CdSr₂O₃ (101̄0) (P3̄m1), 12.3 Å film by r2SCAN+rVV10 -> ionization energy 3.97 eV
NbMoVS₆, point defect v_S⁰ (next to 1 Mo and 2 Nb) in a sheet, 27-atom cell by HISS (remark: doubtful) -> ionization energy 6.50 eV
LaSF (112̄0) (P6̄m2), 4.1 Å film by vdW-DF-cx -> ionization energy 6.76 eV
ScSeS (P-1), (100) surface, 11.2 Å film by r2SCAN (remark: doubtful: the k-mesh, or the interpolation on it, may be too coarse) -> ionization energy 4.81 eV
CrCoO₄ (110) (Cmcm), 8.9 Å film by HSE06 -> ionization energy 6.41 eV
PbIn₂F₄ (I4/mmm), free-standing 2D crystal, 3 layers by rVV10 -> ionization energy 5.00 eV
SnSi₄C₂Ge₃ (100) (Imm2), 7.0 Å film by HSE06 -> ionization energy 5.06 eV
alpha-PbO₂ (010) (Pbcn), 14.8 Å film by r2SCAN -> ionization energy 7.59 eV